Computed values

CsSnI₂Br (Imma), Imma atomic arrangement by DFT-PBEsol => volume 43.4 A^3/atom
HfZrO4 (P21/m) by PET-OMat-S+D3(BJ) (machine-learned potential) => volume 11.2 A^3/atom
Ta3Ti5Si8 (Pmm2) by DFT-PBE => volume 15.1 A^3/atom
VNbO₄ (I4₁md) by DFT-PBE => volume 11.1 A^3/atom